Computed values

When the (100) surface of Au4Ag3Sn2 (C2/m) (4.4 Å film) is calculated with DFT-PBEsol, the ⟨d_NN⟩ is 2.762 Å, the z_max − z_min of the slab's atomic positions is 2.978 Å and the shortest interatomic distance d_min is 2.685 Å.
We ran DFT-PBEsol on a P_Te center in LaBiTe (P4/nmm) (1 in 8) and found that its ΔE_sub is 1.6 eV.
When a Ca_Sb center (3-fold site) in Sb2AsS2 (C2/m) (1 in 12) is calculated with rev-vdW-DF2, the ΔE_sub is -2.3 eV.
When a (110) slab of Heusler NbCo2Al (8.3 Å film) is calculated with PBEsol+DMFT, the largest long-lived d-shell local moment in the paramagnetic state is 0.351 μB, the largest instantaneous d-shell moment m_inst is 1.747 μB and the effective mass enhancement is 1.481.
When the (100) surface of YIrSi3 (I4mm) (6.2 Å film) is calculated with HSE12s, the computed band gap E_g is 0.0 eV.
We ran mTASK on the (100) surface of TiIn (Pmma) (9.7 Å film) and found that its electron work function is 3.7 eV.
We ran r2SCAN+SOC on a Cd_Mg center in MgRhZn (I4mm) (1 in 9) and found that its ΔE_sub is 0.5 eV.
We ran HSE12s+SOC on a sheet of HfSeH2 (R-3m) (3 layers) and found that its computed direct band gap is 1.651 eV and its directional harmonic mean hole mass ⟨1/m_h*⟩⁻¹ is 0.420 m_e.